SevenNet-0 (machine-learned potential) predicts that Y3Ni2AgAl3 [P-62m] has a formation energy of -0.54 eV/atom. HSE predicts that La2GaNiO6 [R-3] has a largest spin moment on one atom of 1.194 μB. MS2 predicts that CuPtPS$_{2}$ [Cmc2$_{1}$] (remark: doubtful: the gap is so narrow that the bands may be inverted) has a hole mass (harmonic mean over directions) of 0.493 m_e. SG4 predicts that Zn$_{3}$LiKO$_{4}$ [Cm] (+0.5% biaxial strain in the (001) plane) has a theoretical band gap of 1.58 eV.